Computed values

According to DFT (r2SCAN), Y$_2$AsS (space group R-3m) has a net spin moment of 0.00 Bohr magnetons per atom.
According to DFT (r2SCAN), PdTa$_2$ (space group Fmmm) has a net spin moment of 0.00 Bohr magnetons per atom.
At the rev-vdW-DF2 level, NbCs$_4$O$_4$ (space group I-4) shows a net spin moment of 0.00 Bohr magnetons per atom.
According to r²SCAN+rVV10, AgPt (space group P-6m2) has a net spin moment of 0.00 Bohr magnetons per atom.
According to DFT (r2SCAN), SnCa$_3$H$_2$ (space group Cmcm) has a net spin moment of 0.00 Bohr magnetons per atom.
At the DFT (r2SCAN) level, Ba3In2O6 (space group I4/mmm) shows a net spin moment of 0.00 Bohr magnetons per atom.
At the r²SCAN+rVV10 level, Sn$_2$AgSe$_3$ (space group P-3m1) shows a net spin moment of 0.00 Bohr magnetons per atom.
According to r²SCAN+rVV10, Bi$_3$Te (space group Pmm2) has a net spin moment of 0.00 Bohr magnetons per atom.
According to DFT (r2SCAN), GaHf$_4$N$_2$ (space group Cmcm) has a net spin moment of 0.00 Bohr magnetons per atom.
At the r²SCAN+U level, MnZnGeO$_4$ (space group Pnma) shows a net spin moment of 0.00 Bohr magnetons per atom.
At the r²SCAN+rVV10 level, ZnThGe$_2$ (space group I4/mmm) shows a net spin moment of 0.00 Bohr magnetons per atom.
At the hybrid DFT (HSE06) level, TaCsN$_2$ (space group I-42d) shows a net spin moment of 0.00 Bohr magnetons per atom.
At the DFT (r2SCAN) level, GaFeV$_4$ (space group C2/m) shows a net spin moment of 0.23 Bohr magnetons per atom.
According to DFT (r2SCAN), Sn$_2$Pd$_2$Nd (space group P4/nmm) (remark: 4f moments left out) has a net spin moment of 0.00 Bohr magnetons per atom.
According to r²SCAN+rVV10, LaAl (space group Cmcm) has a net spin moment of 0.00 Bohr magnetons per atom.
According to DFT (r2SCAN), double perovskite Ba2MgWO6 (space group Fm-3m) has a net spin moment of 0.00 Bohr magnetons per atom.
According to DFT (r2SCAN), Na2Sr2Ag15 (space group R-3m) has a net spin moment of 0.00 Bohr magnetons per atom.
At the r²SCAN+rVV10 level, WK$_2$Se$_4$ (space group Pnma) shows a net spin moment of 0.00 Bohr magnetons per atom.
At the DFT (r2SCAN) level, Pt$_5$Te$_4$ (space group P2$_1$/c) shows a net spin moment of 0.00 Bohr magnetons per atom.
At the DFT (r2SCAN) level, GaPdSm (space group Pnma) (remark: 4f moments left out) shows a net spin moment of 0.00 Bohr magnetons per atom.
At the DFT (r2SCAN) level, Cu$_3$Na$_3$P$_2$ (space group R-3m) shows a net spin moment of 0.00 Bohr magnetons per atom.
According to HSE06+D3, Bi6TeO12 (space group R-3) has a net spin moment of 0.00 Bohr magnetons per atom.
According to DFT (r2SCAN), TiGeO4 (space group I41/amd) has a net spin moment of 0.00 Bohr magnetons per atom.
According to DFT (r2SCAN), Pd$_2$BaAs$_2$ (space group P4/mmm) has a net spin moment of 0.00 Bohr magnetons per atom.
At the DFT (r2SCAN) level, PbCaO$_3$ (space group Pnma) shows a net spin moment of 0.00 Bohr magnetons per atom.
At the DFT (r2SCAN) level, BeMgTe$_2$ (space group I-42d) shows a net spin moment of 0.00 Bohr magnetons per atom.
At the DFT (r2SCAN) level, Co2Ga2Ge (space group P-3m1) shows a net spin moment of 0.00 Bohr magnetons per atom.
According to DFT (r2SCAN), GaHo$_4$Ge$_3$ (space group Pmm2) (remark: 4f moments left out) has a net spin moment of 0.00 Bohr magnetons per atom.
According to DFT (r2SCAN), Ge2TeS (space group R-3m) has a net spin moment of 0.00 Bohr magnetons per atom.
According to DFT (r2SCAN), TbDy2Pd (space group Pnma) (remark: 4f moments left out) has a net spin moment of 0.14 Bohr magnetons per atom.
According to hybrid DFT (HSE06), Ag2HgGeSe2S2 (space group Pmn21) has a net spin moment of 0.00 Bohr magnetons per atom.
According to r²SCAN+rVV10, InAlSb2 (space group I-42d) has a net spin moment of 0.00 Bohr magnetons per atom.